{"formula": "Tl2Ga2Se3Te", "sg": "R3m", "case": "+2.4% biaxial strain in the (0001) plane, other dimensions held", "xc": "rVV10", "lowest zone-center optical phonon frequency (negative if imaginary) [cm^-1]": 15.02}
{"formula": "La2CCl2", "sg": "P-3m1", "xc": "SevenNet-l3i5+D3(BJ) (machine-learned potential)", "lowest zone-center optical phonon frequency (negative if imaginary) [cm^-1]": 71.51}
{"formula": "La3Zr2N4", "sg": "P-3m1", "xc": "GGA-PBEsol", "lowest zone-center optical phonon frequency (negative if imaginary) [cm^-1]": 46.51}
{"formula": "ThSiSe", "sg": "I4/mmm", "case": "+4.5% [110]/[001] shear strain", "xc": "HSE06", "lowest zone-center optical phonon frequency (negative if imaginary) [cm^-1]": -244.4}
{"formula": "scandium digermanide", "sg": "Cmcm", "case": "+3.6% axial strain in the [001] direction", "xc": "r²SCAN", "lowest zone-center optical phonon frequency (negative if imaginary) [cm^-1]": 81.07}
{"formula": "rubidium sodium phosphide Rb2NaP", "sg": "P6_3/mmc", "case": "+0.75% equibiaxial strain in (0001)", "xc": "r²SCAN", "lowest zone-center optical phonon frequency (negative if imaginary) [cm^-1]": 51.83}
{"formula": "intermetallic LaCu2Zn2", "sg": "I4/mmm", "xc": "GGA-PBEsol", "lowest zone-center optical phonon frequency (negative if imaginary) [cm^-1]": 89.00}
{"formula": "Al2NP", "sg": "P-4m2", "xc": "LDA", "lowest zone-center optical phonon frequency (negative if imaginary) [cm^-1]": 107.3}
{"formula": "In4AlP4Sb", "sg": "Imm2", "case": "+1.5% uniaxial strain along [010]", "xc": "PET-OMAD-S (machine-learned potential)", "lowest zone-center optical phonon frequency (negative if imaginary) [cm^-1]": 41.84}
{"formula": "hafnium copper phosphide HfCuP", "sg": "P-6m2", "xc": "r²SCAN", "lowest zone-center optical phonon frequency (negative if imaginary) [cm^-1]": 114.1}
{"formula": "strontium vanadium zinc fluoride SrVZnF6", "sg": "P312", "xc": "MACE-MPA-0+D3(BJ) (machine-learned potential)", "lowest zone-center optical phonon frequency (negative if imaginary) [cm^-1]": 90.67}
{"formula": "WZ aluminum arsenide", "xc": "r²SCAN", "lowest zone-center optical phonon frequency (negative if imaginary) [cm^-1]": 76.62, "Tr(κL)/3 at 300 K [W/m-K]": 90.43, "κ_lat ⊥ c at 300 K [W/m-K]": 91.09, "phonon thermal conductivity along the c-axis at 300 K [W/m-K]": 89.10, "lattice thermal conductivity (κxx + κyy + κzz)/3 at 300 K with one isotope per element [W/m-K]": 90.43, "experiment": "AlAs (F-43m): thermal conductivity 84 W/(m K) (bulk, approximate value); AlAs (zincblende, F-43m): thermal conductivity 80 W/(m K)"}
{"formula": "intermetallic TiIrRhAl6", "sg": "P4mm", "xc": "GGA-PBEsol", "lowest zone-center optical phonon frequency (negative if imaginary) [cm^-1]": 91.23}
{"formula": "GeSi3", "sg": "P-6m2", "xc": "r²SCAN", "lowest zone-center optical phonon frequency (negative if imaginary) [cm^-1]": 73.69}
{"formula": "GeSc2STe3", "sg": "R3m", "xc": "r2SCAN+rVV10", "lowest zone-center optical phonon frequency (negative if imaginary) [cm^-1]": 35.47}
{"formula": "magnesium nitride", "sg": "R-3c", "xc": "GGA-PBEsol", "lowest zone-center optical phonon frequency (negative if imaginary) [cm^-1]": 221.8, "Tr(κL)/3 at 300 K [W/m-K]": 14.80, "κ_lat ⊥ c at 300 K [W/m-K]": 14.32, "phonon thermal conductivity along the c-axis at 300 K [W/m-K]": 15.76, "lattice thermal conductivity (κxx + κyy + κzz)/3 at 300 K with one isotope per element [W/m-K]": 15.45}